DFT results

Be2 Cd1 Cs1 O4 Rb1 (space group #8) by DFT (r2SCAN) → ρ 5.344 g/cm^3, average nearest-neighbor distance 1.963 Å, a-axis lattice constant 12.86 Å, b 3.227 Å, lattice parameter c 6.545 Å, lattice parameter β (conventional cell) 109.2 degrees